Computed values

- InGaZnO₄ in the amorphous state, O atom (bonded to 1 In, 2 Ga and 1 Zn; to 1 In, 1 Ga and 1 Zn without the defect; 3.83 Å from the defect) at interstitial H (charge -1; as a hydroxyl; nearest metals Ga at 2.4 Å, Zn at 2.7 Å, In at 2.7 Å, Ga at 2.9 Å and Ga at 3.0 Å): r²SCAN (remark: not checked against measurements; a learned potential made the glass; metals trap two of the electrons, and in HSE06 such forms are almost never as stable as charge +1; includes a lasting rearrangement of the glass; without the cell's charged background, about 0.2 eV higher per unit of positive charge; with the core hole its sign may differ) initial-state O 1s core-level binding energy shift relative to the O average in the defect-free film -0.11 eV, initial-state oxygen 1s core-electron binding energy minus that of the same atom without the defect 0.12 eV